Calculated properties

crystal, case, theory, remark, result
Ge, "hydrogen–hydrogen complex (H_i–H_i), at the measured lattice, charge 0, Cs symmetry, local vibrational mode: the highest of 4, mainly a stretch of H-H", HSE06, the cell may be too small, "harmonic vibrational frequency (64-site supercell, single k-point) 4041 cm⁻¹"
otherwise H-covered Si(001)-2×1, "band of the bend of GeH bonded to Ge and two Si (the higher in wavenumber of 2 such; one mode per cell) at the reacting site after the step H2O(g) → OH* + H* (at the two atoms of one dimer (bare Ge and bare Ge)), 2.4 nm² cell", r²SCAN+rVV10, the product may have lower forms, harmonic normal-mode frequency 573 cm⁻¹; harmonic wavenumber with deuterium substituted for hydrogen 408 cm⁻¹